Crystal	Symmetry	Case	Method	Result
NNiSiSr	P4/nmm, no. 129	oxygen dopant on a nitrogen site (O_N), substituted fraction x = 1/8	hybrid DFT (HSE06)	electronic density of states near the Fermi level (within about 0.4 eV) 0.231 states/eV per atom
As₃Mo₂P₅W₂	Cm, no. 8	neutral phosphorus vacancy defect (v_P) (next to 2 Mo, 1 P and 2 W), periodic cell with 36 atoms	DFT (r2SCAN)	electronic density of states near the Fermi level (within about 0.4 eV) 0.336 states/eV per atom
RuCo2Ni3Al6	Pmm2	Mn substituting for Ni (next to 8 Al, 5 Ni and 1 Ru), 1 in 6	hybrid DFT (HSE06)	electronic density of states near the Fermi level (within about 0.4 eV) 0.216 states/eV per atom; spin polarization near the Fermi level 16.36 %; total magnetic moment per cell 7.973 Bohr magnetons; largest single-site spin moment (m_max) 3.868 Bohr magnetons
Pt₂B (platinum boride)	P6₃/mmc, no. 194	fluorine dopant on a boron site (F_B), substituted fraction x = 1/8	optB86b-vdW	electronic density of states near the Fermi level (within about 0.4 eV) 0.477 states/eV per atom